First-principles data

compound & symmetry & case & theory & remark & surface energy γ [J/m2] \\
\hline
SrCa2Au3 & P4/mmm & (110) surface, 12.9 Å film & PET-MAD-S 1.6 (machine-learned potential) & - & 0.7 \\
paramontroseite VO2 & Pnma, #62 & (100) facet, 4.6 Å film & WC & doubtful: it includes the strain energy of another functional's geometry & 0.6 \\
Mo4W4Nb3 & C2/m, #12 & (100) facet, 14.3 Å film & r2SCAN & - & 3.6 \\
InPt2Hf2Sb & I-42d, #122 & (110) facet, 6.7 Å film & PBEsol & - & 1.9 \\
ZnRh3W2 & P4/mmm, #123 & (110) facet, 3.9 Å film & PBEsol & - & 2.9 \\
Ca3Pd4Bi2 & C2/m & (110) surface, 8.4 Å film & HSE06 & doubtful: it includes the strain energy of another functional's geometry & 0.8 \\
BeMgSe2 & Cm, #8 & (010) facet, 9.6 Å film & r2SCAN+D3(BJ)-ATM & - & 0.6 \\
NiAuSb & F-43m, #216 & (110) facet, 10.6 Å film & MACE-MPA-0 (machine-learned potential) & - & 0.7 \\